transition-state theory on rev-vdW-DF2//r2SCAN+rVV10 gives the reaction Ru(dmbd)(CO)3 → Ru(dmbd)(CO)2* + CO* (Ru(dmbd)(CO)3 = tricarbonyl(2,3-dimethylbutadiene)ruthenium) at a full inhibitor layer of acetylacetone (enol) (bound by Hacac → C5H7O2* + ½ H2; 2.5 per nm²) on bare (0001) face of ruthenium (1.57 nm² supercell, gas pressure 10 Pa) (remark: not checked against measurements; from a constrained structure, not a true saddle; the inhibitors move aside, over an unknown barrier; the top may be a constrained point on the way into the layer; with estimated vibrations) a log10 of the rate constant of the reaction from the adsorbed state in s⁻¹ (250 °C) of -5.8.